formula  space group  case  method  remark  result
VGa3  I4/mmm  Sn substituting for Ga (site 2 of 2), 1 in 27  DFT-PBEsol  -  density of states N(E) averaged over approximately EF ± 0.4 eV 0.423 states/eV per atom
zinc-blende BePo  F-43m  (110) surface, 8.2 Å film  DFT-PBEsol  -  E_vac − E_CBM 3.4 eV
BaPbHgO2Br2  #8  neutral antisite Br on the Pb sublattice (Br_Pb), periodic cell with 28 atoms  DFT-HSE06  -  calculated maximum gap around the Fermi energy 1.738 eV; calculated gap between the highest occupied and lowest unoccupied levels 1.738 eV; net magnetic moment of the simulation cell (spin only) 1 μ_B; largest atomic spin magnetic moment 0.536 μ_B
SrPdF5  #15  Pd-site Ir (Ir_Pd), substituted fraction x = 1/4  r²SCAN+D3(BJ)-ATM  -  net magnetic moment of the simulation cell (spin only) 1 μ_B; largest atomic spin magnetic moment 0.383 μ_B
Zr6NO  #148  N-site S (S_N), substituted fraction x = 1/4  DFT (LDA)  doubtful: it includes the strain energy of another functional's geometry  substitutional energy 1.3 eV
La5GaTe8  #82  neutral vacant Te site (Va_Te) (site 1 of 2), 28-atom supercell, referenced to the pure elements  DFT (LDA)  doubtful: it includes the strain energy of another functional's geometry  energy of formation 3.1 eV
ScAl5N6  #157  -  r²SCAN+D3(BJ)  -  electron effective mass 1.03 m_0
BaZnGa2Al  #119  neutral antisite Al on the Zn sublattice (Al_Zn), periodic cell with 25 atoms  DFT-r2SCAN  -  density of states N(E) averaged over approximately EF ± 0.4 eV 0.280 states/eV per atom